Computed values

Within DFT (r2SCAN), YTa2O5N (Pnma, #62) is found to have a formation energy per atom of -3.04 eV/atom.
CuInZrSe2S (Pnma, #62) was studied in r²SCAN+rVV10, where its formation energy per atom equals -1.01 eV/atom.
ordered SnSe0.5S0.5 (Pmc2_1, #26) was studied in optB86b-vdW, where its formation energy per atom equals -0.50 eV/atom.
Within r²SCAN+rVV10, BaHfTeSe2 (Pnma, #62) is found to have a formation energy per atom of -1.76 eV/atom.
SbP4 (C2/m) was studied in r²SCAN+rVV10, where its formation energy per atom equals 0.05 eV/atom.
Within DFT (r2SCAN), Os2TaSi (Fm-3m) is found to have a formation energy per atom of -0.18 eV/atom.
Within DFT (r2SCAN), BaSc2Se4 (Pnma, #62) is found to have a formation energy per atom of -2.12 eV/atom.
Within r²SCANh, PdGe11O24 (C2, #5) is found to have a formation energy per atom of -1.67 eV/atom.
Ti4Au2SiC2 (P6_3/mmc, #194) was studied in DFT (r2SCAN), where its formation energy per atom equals -0.74 eV/atom.
Lu5Si5O17 (P1, #1) was studied in DFT (r2SCAN), where its formation energy per atom equals -3.42 eV/atom.
Within DFT (r2SCAN), SrZn4 (I4/mmm, #139) is found to have a formation energy per atom of -0.24 eV/atom.
Within DFT-PBEsol, Hf8Cd2Al2N5 (P3m1, #156) is found to have a formation energy per atom of -1.23 eV/atom.
Within DFT (r2SCAN), ZrCoAl2 (Cmcm) is found to have a formation energy per atom of -0.54 eV/atom.
Within DFT (r2SCAN), Ca2YB2N4Cl (P-3m1, #164) is found to have a formation energy per atom of -1.68 eV/atom.
Within hybrid DFT (HSE06), Tl2PbTiO4 (Pmn2_1, #31) is found to have a formation energy per atom of -1.64 eV/atom.
La12Ta3ReO28 (Pm) was studied in r²SCANh, where its formation energy per atom equals -3.55 eV/atom.
Within DFT (r2SCAN), Sc6Zr2WC8 (C2/m, #12) is found to have a formation energy per atom of -0.64 eV/atom.
Within r²SCAN+rVV10, Bi2MgO6 (P-31m, #162) is found to have a formation energy per atom of -1.26 eV/atom.
Rb4Sc15S21 (Cm, #8) was studied in DFT (r2SCAN), where its formation energy per atom equals -2.08 eV/atom.
Within DFT (r2SCAN), CaCu3Al2 (Cmmm, #65) is found to have a formation energy per atom of -0.30 eV/atom.
Co7MnAu8O16 (C2/m, #12) was studied in r²SCAN+U, where its formation energy per atom equals -0.91 eV/atom.
SrSc34O5N30 (I4/m, #87) was studied in DFT (r2SCAN), where its formation energy per atom equals -2.33 eV/atom.
Within r²SCAN+rVV10, CsCdAl3Sn2Ge6Te4 (R-3m, #166) is found to have a formation energy per atom of -0.30 eV/atom.
Within DFT (r2SCAN), Hf2Pd4Pt9 (I4/m) is found to have a formation energy per atom of -0.56 eV/atom.